formula & case & method & remark & result \\
\hline
gaseous Mn(allyl)2 & name: bis(allyl)manganese & ωB97M-V without VV10//ωB97X-D3(BJ) & not checked against measurements; a ground state's spin is unsure & electronic contribution to the mean static polarizability 15.7 Å^3 \\
amorphous In-Zn oxide (In:Zn = 1:3) & Zn atom (neighbours O at 1.91, 1.94, 2.01 and 2.06 Å; nearest metal Zn at 2.66 Å), defect-free, quenched sample 3 & DFT (r2SCAN) & not checked against measurements; a learned potential made the glass & initial-state Zn 1s core-level shift (CLS) from the mean Zn binding energy in the defect-free film -0.39 eV \\